- Li2CoS2 (No. 24): GGA-PBEsol maximum local magnetic moment 1.67 μB, volume magnetization μ_0M 0.00 T, FM stabilisation energy against the most favourable competing order -125 meV per magnetic atom
- MgAgAs-type TiPtGe: PBE0 net magnetic moment μ 0.0 μ_B/atom
- Rb2KSc(BO3)2 (No. 164): HSE theoretical minimum direct band gap 4.94 eV
- Rb2TlAl3F12 (R-3m), no spin: r²SCAN density ρ 4.30 g cm⁻³, energy of cohesion 4.89 eV/atom